Relaxed structures from a DFT study of N on As's site at the As core of the 30° Shockley partial in BAs (F-43m)

They can include metastable forms and reference structures, such as a clean host or a free molecule. Learned potentials proposed many of the starting structures, and made any amorphous part.

The defect in the dipole's cell (As287B288N), relaxed in r2SCAN:
576
Lattice="18.0959 -16.6167 0.8433 17.1672 16.6167 -0.6945 0 0 13.5337" pbc="T T T"
As 10.554 7.948 -0.266
B 12.529 8.634 -0.168
B 24.289 8.687 -0.213
B 14.561 3.085 -0.057
As 14.518 5.164 -0.113
As 20.403 5.187 -0.093
B 16.477 5.857 -0.091
B 22.346 5.895 -0.138
As 16.462 7.932 -0.104
As 22.335 7.966 -0.148
B 18.418 8.62 -0.1
As 12.547 10.72 -0.147
As 18.425 10.691 -0.076
B 14.526 11.399 -0.085
B 20.376 11.377 -0.096
As 18.507 2.415 -0.02
B 20.445 3.116 -0.047
As 20.407 13.445 -0.038
As 14.577 13.475 -0.017
B 16.555 14.167 0.008
As 16.657 -0.353 0.088
B 12.765 0.283 0.078
B 18.588 0.342 0.067
B 22.652 -2.406 0.223
As 10.849 -0.454 0.154
B 10.62 -2.617 0.283
As 24.71 -5.854 0.379
B 9.045 -4.932 0.404
N 9.039 -3.261 0.389
As 26.688 -3.015 0.421
As 7.125 -5.86 0.498
B 26.683 -5.129 0.471
B 5.179 -2.494 0.607
As 5.232 -0.395 0.743
B 28.71 -2.371 0.774
B 3.353 0.344 0.828
As 34.779 -0.355 0.971
B 32.862 0.355 1.018
As 3.554 2.426 1.007
B 5.563 3.09 1.082
As 28.855 -0.291 1.155
As 5.6 5.176 1.158
B 29.112 3.194 1.295
As 29.135 5.246 1.321
B 7.582 5.85 1.32
B 25.252 5.926 1.441
As 25.24 7.977 1.446
B 9.567 8.66 1.39
As 9.648 2.355 1.5
As 27.18 2.528 1.486
As 11.563 5.164 1.495
As 23.323 5.202 1.54
As 13.517 7.942 1.54
As 21.434 2.424 1.645
B 11.603 3.083 1.565
B 23.359 3.134 1.581
As 17.468 5.172 1.61
B 13.527 5.862 1.558
B 19.416 5.865 1.599
As 19.398 7.932 1.586
B 15.483 8.628 1.583
B 21.345 8.624 1.556
As 15.496 10.705 1.609
As 21.343 10.683 1.575
B 17.46 11.391 1.626
As 8.131 -0.623 1.702
B 21.529 0.351 1.728
As 15.567 2.405 1.661
B 17.514 3.101 1.658
As 17.505 13.465 1.689
B 19.465 14.158 1.677
B 17.753 -13.474 1.844
B 8.231 -2.691 1.803
As 13.729 -0.37 1.8
As 19.596 -0.348 1.76
As 25.397 -0.291 1.752
B 9.904 0.306 1.808
B 15.664 0.335 1.768
As 15.794 -14.171 1.854
As 17.798 -11.402 1.906
B 19.762 -10.715 1.924
As 19.779 -8.639 1.949
B 15.863 -7.943 1.945
As 15.845 -5.875 1.933
B 17.792 -5.184 1.921
As 11.828 -3.161 1.928
As 17.742 -3.114 1.871
B 13.778 -2.435 1.856
B 19.689 -2.42 1.869
B 13.912 -10.693 1.957
As 13.916 -8.631 1.976
B 21.744 -7.952 1.992
B 10.003 -7.924 2.049
As 21.736 -5.872 1.974
B 11.94 -5.211 1.999
B 23.699 -5.172 2.036
As 23.665 -3.092 1.965
B 25.619 -2.355 2.021
As 25.695 -8.664 2.139
As 9.991 -5.844 2.051
As 27.679 -5.854 2.208
B 6.117 -5.257 2.207
As 6.202 -3.219 2.196
B 27.167 0.575 2.173
B 29.666 -5.192 2.377
B 6.37 0.266 2.402
As 29.709 -3.11 2.451
B 31.715 -2.438 2.527
As 2.39 -0.366 2.502
B 0.472 0.348 2.55
As 31.907 -0.351 2.695
B 30.029 0.354 2.775
As 6.572 2.356 2.764
As 30.08 2.46 2.926
B 28.16 5.947 3.026
B 8.582 3.021 3.095
B 26.207 3.294 3.137
As 8.579 5.133 3.058
As 26.205 5.3 3.129
As 10.554 7.95 3.118
B 10.555 5.85 3.151
B 22.343 5.876 3.244
As 22.322 7.938 3.235
B 12.529 8.637 3.217
B 24.266 8.633 3.17
As 12.545 10.724 3.24
As 12.617 2.398 3.306
As 24.325 2.463 3.277
B 14.57 3.1 3.329
B 20.448 3.108 3.335
As 14.524 5.174 3.27
As 20.402 5.177 3.289
B 16.481 5.864 3.292
As 16.466 7.937 3.278
B 18.423 8.626 3.282
As 18.433 10.698 3.305
B 14.523 11.401 3.303
B 20.389 11.384 3.284
As 20.448 13.454 3.323
B 18.607 0.341 3.444
B 24.36 0.371 3.39
As 18.511 2.412 3.361
As 14.57 13.477 3.375
B 16.547 14.168 3.398
As 18.706 -14.177 3.524
B 20.684 -13.482 3.549
B 16.737 -2.424 3.542
As 16.671 -0.353 3.464
As 22.474 -0.335 3.458
B 12.735 0.329 3.482
B 14.849 -13.461 3.573
As 14.879 -11.392 3.628
As 20.735 -11.408 3.616
B 16.83 -10.705 3.609
As 16.84 -8.635 3.632
B 18.795 -7.947 3.636
As 18.78 -5.874 3.623
B 14.861 -5.189 3.623
B 20.736 -5.185 3.644
As 14.79 -3.123 3.564
As 20.689 -3.113 3.587
B 10.925 -2.467 3.648
B 22.637 -2.406 3.61
As 10.806 -0.4 3.557
B 22.713 -10.73 3.678
As 10.991 -8.614 3.729
As 22.734 -8.644 3.699
B 12.94 -7.944 3.679
As 12.926 -5.888 3.672
As 9.027 -3.185 3.711
B 24.707 -7.953 3.796
As 24.712 -5.855 3.762
B 9.033 -5.236 3.791
As 26.703 -3.03 3.799
As 7.092 -5.93 3.878
B 26.689 -5.136 3.852
B 5.256 -2.483 3.965
B 27.229 0.571 3.997
B 28.739 -2.388 4.137
As 5.356 -0.401 4.096
B 3.425 0.335 4.178
As 34.754 -0.355 4.381
As 28.988 -0.313 4.416
B 32.832 0.354 4.431
As 3.566 2.423 4.38
B 5.567 3.092 4.45
As 5.603 5.179 4.532
B 29.131 3.205 4.642
As 27.212 2.521 4.716
As 29.14 5.254 4.691
B 7.585 5.851 4.701
B 9.567 8.662 4.775
As 9.625 2.353 4.89
As 11.559 5.164 4.881
As 23.318 5.198 4.933
B 13.527 5.862 4.942
B 25.248 5.92 4.855
As 13.518 7.942 4.923
As 25.238 7.967 4.853
B 21.343 8.619 4.94
As 25.523 -0.276 5.012
As 15.576 2.411 5.042
As 21.427 2.422 5.037
B 11.596 3.081 4.951
B 17.519 3.104 5.041
B 23.352 3.132 4.973
As 17.47 5.174 4.992
B 19.417 5.864 4.981
As 19.397 7.931 4.97
B 15.485 8.628 4.966
As 15.501 10.704 4.99
As 21.343 10.68 4.96
B 17.467 11.392 5.007
B 19.488 14.16 5.05
B 15.684 0.34 5.139
B 21.509 0.349 5.136
As 17.52 13.465 5.063
As 15.786 -14.17 5.245
B 17.748 -13.473 5.234
As 13.761 -0.362 5.167
As 19.583 -0.35 5.162
B 9.798 0.299 5.248
As 17.795 -11.401 5.292
B 13.916 -10.69 5.337
B 19.76 -10.712 5.308
As 19.778 -8.636 5.333
B 15.862 -7.941 5.328
As 15.845 -5.874 5.317
B 17.791 -5.184 5.305
As 11.912 -3.146 5.328
As 17.735 -3.115 5.253
As 23.677 -3.08 5.343
B 13.833 -2.433 5.263
B 19.682 -2.421 5.253
As 13.917 -8.631 5.358
B 21.745 -7.949 5.375
As 10.016 -5.927 5.449
As 21.739 -5.867 5.356
B 11.946 -5.211 5.37
B 23.706 -5.166 5.416
B 25.644 -2.342 5.384
As 25.696 -8.663 5.522
B 10.02 -7.972 5.45
B 8.045 -2.559 5.513
As 27.676 -5.851 5.595
B 6.118 -5.261 5.599
As 6.128 -3.214 5.644
B 29.66 -5.185 5.766
As 29.697 -3.099 5.847
B 31.698 -2.43 5.92
As 8.038 -0.561 5.909
As 2.425 -0.363 5.861
B 0.506 0.349 5.914
B 6.239 0.334 5.851
As 31.809 -0.337 6.111
B 29.858 0.391 6.198
As 6.533 2.394 6.163
As 30.03 2.477 6.317
As 8.575 5.139 6.444
B 28.171 5.918 6.417
B 8.57 3.032 6.482
B 26.267 3.122 6.511
As 26.24 5.205 6.508
B 10.554 5.852 6.536
As 10.555 7.951 6.501
B 22.336 5.877 6.629
As 22.319 7.938 6.62
B 12.531 8.637 6.599
B 24.258 8.64 6.555
As 12.549 10.722 6.62
B 24.509 0.383 6.739
As 12.629 2.402 6.686
As 18.506 2.412 6.747
As 24.346 2.443 6.653
B 14.578 3.105 6.711
B 20.442 3.11 6.72
As 14.527 5.177 6.654
As 20.397 5.178 6.674
B 16.484 5.866 6.676
As 16.467 7.938 6.663
B 18.423 8.625 6.667
As 18.431 10.696 6.691
B 14.528 11.4 6.682
B 20.385 11.382 6.671
As 20.418 13.453 6.727
As 22.555 -0.336 6.819
B 12.798 0.333 6.845
B 18.588 0.341 6.834
As 14.584 13.476 6.751
B 16.567 14.168 6.776
As 18.717 -14.177 6.903
B 20.691 -13.482 6.926
B 16.75 -2.424 6.937
As 10.906 -0.387 6.921
As 16.659 -0.353 6.855
B 14.826 -13.467 6.962
As 14.869 -11.395 7.013
As 20.738 -11.408 6.996
B 16.825 -10.707 6.994
As 16.838 -8.635 7.016
B 18.794 -7.946 7.02
As 18.782 -5.873 7.006
B 14.862 -5.19 7.01
B 20.739 -5.183 7.027
As 14.816 -3.122 6.964
As 20.692 -3.109 6.968
B 10.94 -2.471 7.024
B 22.649 -2.407 6.989
B 22.715 -10.731 7.058
As 10.996 -8.645 7.128
As 22.734 -8.644 7.081
B 12.939 -7.951 7.064
As 12.924 -5.889 7.055
As 24.71 -5.853 7.146
B 24.707 -7.952 7.179
B 9.052 -5.296 7.167
B 26.683 -5.129 7.238
As 9.057 -3.277 7.161
As 26.688 -3.015 7.188
As 7.093 -5.935 7.264
B 5.191 -2.474 7.376
B 28.711 -2.37 7.541
As 5.234 -0.373 7.509
B 3.351 0.35 7.595
As 34.783 -0.355 7.739
B 32.864 0.355 7.785
As 3.55 2.433 7.774
B 5.554 3.11 7.849
As 28.855 -0.289 7.922
As 5.596 5.189 7.923
B 29.111 3.197 8.066
As 29.134 5.249 8.095
B 7.582 5.854 8.087
B 25.25 5.917 8.211
As 25.238 7.964 8.218
B 9.568 8.662 8.157
As 9.649 2.363 8.267
As 27.179 2.529 8.255
B 11.608 3.09 8.332
B 23.358 3.13 8.35
As 11.565 5.17 8.263
As 23.32 5.196 8.308
B 13.53 5.866 8.326
As 13.519 7.945 8.308
B 21.345 8.621 8.324
As 21.347 10.683 8.344
As 15.573 2.411 8.429
As 21.432 2.421 8.413
B 17.517 3.103 8.427
As 17.469 5.174 8.378
B 19.417 5.865 8.367
As 19.398 7.932 8.355
B 15.485 8.631 8.351
As 15.499 10.707 8.376
B 17.465 11.393 8.394
As 8.098 -0.565 8.519
As 19.595 -0.35 8.528
As 25.397 -0.291 8.519
B 15.673 0.34 8.538
B 21.528 0.349 8.496
As 17.519 13.467 8.461
B 19.488 14.16 8.457
As 15.794 -14.17 8.621
B 17.753 -13.474 8.611
As 17.739 -3.115 8.643
B 19.687 -2.421 8.639
As 13.744 -0.364 8.572
B 9.906 0.311 8.579
As 17.798 -11.402 8.673
B 13.912 -10.693 8.726
B 19.762 -10.714 8.691
As 13.915 -8.633 8.745
As 19.778 -8.638 8.716
B 15.862 -7.942 8.714
As 15.847 -5.875 8.702
As 21.736 -5.872 8.74
B 17.793 -5.185 8.69
As 11.91 -3.146 8.718
As 23.664 -3.091 8.731
B 13.831 -2.435 8.653
B 10.02 -7.971 8.845
B 21.744 -7.953 8.759
B 11.944 -5.211 8.756
B 23.699 -5.172 8.802
B 25.618 -2.355 8.788
As 25.696 -8.661 8.906
As 10.014 -5.926 8.851
B 8.076 -2.565 8.883
B 27.167 0.575 8.941
As 27.679 -5.853 8.975
B 6.124 -5.254 8.982
As 6.145 -3.203 9.023
B 29.667 -5.191 9.143
As 29.71 -3.11 9.217
B 6.354 0.317 9.179
B 31.717 -2.438 9.293
As 2.396 -0.362 9.272
B 0.475 0.348 9.319
As 31.908 -0.351 9.462
B 30.03 0.355 9.542
As 6.557 2.384 9.533
As 30.081 2.46 9.695
As 8.579 5.136 9.825
B 28.16 5.947 9.813
B 8.576 3.026 9.86
B 26.207 3.295 9.907
As 26.205 5.3 9.902
B 10.554 5.851 9.919
As 10.554 7.951 9.885
B 24.266 8.632 9.939
As 24.325 2.463 10.046
As 14.523 5.173 10.038
B 22.343 5.876 10.012
As 16.466 7.937 10.046
As 22.322 7.938 10.003
B 12.529 8.637 9.985
As 12.545 10.724 10.007
As 12.616 2.396 10.073
As 18.511 2.412 10.13
B 14.569 3.099 10.097
B 20.448 3.108 10.103
As 20.402 5.177 10.057
B 16.481 5.864 10.06
B 18.424 8.626 10.051
As 18.434 10.699 10.074
B 14.523 11.401 10.07
B 20.391 11.385 10.056
As 14.571 13.477 10.14
As 20.459 13.455 10.125
As 16.673 -0.354 10.236
As 22.474 -0.335 10.226
B 18.608 0.34 10.214
B 24.36 0.371 10.158
B 16.548 14.168 10.165
As 18.706 -14.177 10.292
B 14.85 -13.461 10.341
B 20.683 -13.481 10.317
B 16.742 -2.424 10.327
As 10.805 -0.404 10.326
B 12.734 0.327 10.25
As 14.879 -11.393 10.396
As 20.735 -11.407 10.384
B 16.83 -10.705 10.376
B 22.712 -10.729 10.448
As 16.84 -8.635 10.4
B 12.94 -7.944 10.449
B 18.795 -7.947 10.404
As 12.927 -5.887 10.438
As 18.781 -5.875 10.391
B 14.863 -5.19 10.394
B 20.736 -5.186 10.412
As 14.797 -3.124 10.359
As 20.689 -3.113 10.356
B 10.924 -2.472 10.41
B 22.638 -2.406 10.377
As 10.992 -8.615 10.527
As 22.734 -8.643 10.468
As 24.712 -5.855 10.529
B 24.707 -7.953 10.564
B 9.033 -5.236 10.553
B 26.689 -5.136 10.619
As 9.028 -3.185 10.626
As 26.703 -3.029 10.565
As 7.092 -5.931 10.652
B 5.276 -2.482 10.782
B 27.229 0.57 10.765
B 28.739 -2.388 10.903
As 5.361 -0.399 10.871
B 3.428 0.334 10.952
As 34.755 -0.355 11.148
As 3.566 2.422 11.15
As 28.988 -0.314 11.182
B 32.832 0.353 11.198
B 5.565 3.093 11.226
As 5.603 5.179 11.305
B 29.132 3.202 11.413
As 27.213 2.52 11.484
As 29.141 5.25 11.465
B 7.584 5.85 11.469
B 9.566 8.662 11.543
As 11.555 5.157 11.648
B 25.25 5.929 11.625
As 25.24 7.981 11.625
As 9.614 2.342 11.654
B 11.586 3.071 11.716
B 23.353 3.136 11.742
As 23.32 5.204 11.701
B 13.523 5.857 11.709
B 19.416 5.864 11.748
As 13.515 7.938 11.691
As 19.397 7.93 11.738
B 15.483 8.625 11.733
B 21.343 8.621 11.707
As 21.34 10.678 11.73
As 25.524 -0.277 11.779
As 15.571 2.406 11.81
As 21.429 2.424 11.805
B 17.516 3.101 11.809
As 17.469 5.172 11.76
As 15.498 10.702 11.757
B 17.463 11.39 11.775
As 17.513 13.464 11.833
B 19.476 14.157 11.826
As 13.751 -0.371 11.938
As 19.585 -0.349 11.931
B 15.677 0.335 11.909
B 21.51 0.351 11.904
As 15.787 -14.171 12.012
B 17.749 -13.474 12.001
As 17.741 -3.115 12.027
B 19.687 -2.421 12.024
B 9.786 0.285 12.015
As 17.796 -11.401 12.059
B 13.916 -10.69 12.105
B 19.76 -10.712 12.077
As 13.918 -8.629 12.127
As 19.779 -8.636 12.101
B 15.864 -7.942 12.097
B 21.745 -7.949 12.144
As 15.845 -5.875 12.086
As 21.74 -5.868 12.124
B 11.943 -5.209 12.129
B 17.791 -5.185 12.074
As 11.839 -3.158 12.126
As 23.679 -3.08 12.11
B 13.793 -2.436 12.056
B 10.004 -7.923 12.248
As 9.996 -5.846 12.25
B 23.706 -5.166 12.184
B 25.645 -2.343 12.151
As 25.696 -8.663 12.29
As 27.675 -5.852 12.362
B 6.109 -5.264 12.372
B 29.66 -5.186 12.533
As 6.187 -3.229 12.468
As 29.696 -3.099 12.613
B 8.21 -2.698 12.61
As 2.422 -0.366 12.631
B 6.254 0.289 12.624
B 31.696 -2.431 12.685
As 8.063 -0.619 12.712
B 0.504 0.348 12.682
As 31.809 -0.339 12.877
As 6.543 2.369 12.929
B 29.858 0.388 12.965
As 30.031 2.472 13.084
B 8.57 3.025 13.25
As 8.574 5.134 13.211
B 28.169 5.926 13.184
B 26.268 3.124 13.277
As 26.24 5.208 13.275
B 10.552 5.849 13.302
As 24.347 2.445 13.42
B 24.511 0.384 13.506
As 12.603 2.372 13.452
As 22.556 -0.335 13.586
As 18.717 -14.178 13.671
B 14.827 -13.467 13.728
B 20.692 -13.484 13.695
As 14.802 -3.121 13.731
As 20.697 -3.108 13.736
B 16.743 -2.424 13.704
As 14.871 -11.396 13.78
As 20.739 -11.41 13.765
B 16.826 -10.708 13.761
B 22.716 -10.734 13.83
As 16.839 -8.636 13.783
B 12.937 -7.946 13.831
B 18.795 -7.947 13.787
As 12.917 -5.885 13.822
As 18.783 -5.873 13.774
B 14.857 -5.189 13.777
B 20.74 -5.183 13.795
As 10.991 -8.63 13.896
As 22.735 -8.646 13.851
B 24.707 -7.953 13.947
